compound; space group; system; functional; remark; result
Al4SbAs3; P-43m; -; DFT (PBEsol); doubtful; εs 12.6
AlB2N3; I-4m2; under biaxial strain of -0.8% in the (001) plane; MACE-MPA-0+D3(BJ) (machine-learned potential); -; average volume per atom 7.2 Å3/atom